* the reaction CH3CH(CH3)CH3* → CH3C(CH3)CH3* + H* on Ru(10-15): RPBE//rev-vdW-DF2 (remark: the reactant is unbound in this method, so this means little) E_a from the adsorbed reactant 0.75 eV
* reaction Rh(acac)(cod)* → Rh(cod)* + acac* on Rh(211), acac: acetylacetonate, cod: 1,5-cyclooctadiene: r2SCAN+rVV10//rev-vdW-DF2 (remark: the same calculation in rev-vdW-DF2 missed its lab check; DFT didn't follow the whole path; the slab's lower magnetic state isn't used) E_a from the adsorbed reactant 0.34 eV, apparent activation barrier, referenced to the gas-phase reactant -3.28 eV
* reaction cyclo[CCHCHCHCH]* → cyclo[CCCHCHCH]* + H* on Al-terminated γ-TiAl(110): optB88-vdW//rev-vdW-DF2 (remark: the same calculation in rev-vdW-DF2 missed its lab check) E_a from the adsorbed reactant 0.13 eV
* the reaction O2* → 2 O* on Si-terminated hexagonal MoSi2(10-11): RPBE//rev-vdW-DF2 (remark: it probably has a faster way to split) E_a from the adsorbed reactant 0.02 eV, apparent activation barrier, referenced to the gas-phase reactant -2.20 eV
* the reaction BHBr2* → BBr2* + H* on W(110): optB88-vdW//rev-vdW-DF2 (remark: the same calculation in rev-vdW-DF2 missed its lab check) E_a from the adsorbed reactant 0.52 eV, apparent activation barrier, referenced to the gas-phase reactant -2.17 eV
* formation of AlH2* and N(CH3)2* from AlH2(N(CH3)2)* on the Al3Ti(110) surface terminated by Al atoms: optB88-vdW//rev-vdW-DF2 (remark: the same calculation in rev-vdW-DF2 missed its lab check) E_a from the adsorbed reactant 0.89 eV, apparent activation barrier, referenced to the gas-phase reactant -1.34 eV
* Mo(CH3NCH2)(a) → Mo(a) + CH3NCH2(a) on the (110) face of molybdenum: rev-vdW-DF2 (remark: this method missed its lab check) E_a from the adsorbed reactant 0.49 eV
* reaction Ru(acac)2(CO)2* → Ru(acac)2(CO)* + CO* on Ru/Si-terminated CsCl-type RuSi(110), acac: acetylacetonate: RPBE//rev-vdW-DF2 (remark: the reactant is unbound in this method, so this means little) E_a from the adsorbed reactant 0.60 eV